First-principles data

According to DD-r2SCANH, ordered ZnSn0.5Ge0.5N2 in Pmn2_1 (ε_biax = +0.75% in the (010) plane) has a calculated min. direct gap of 1.950 eV.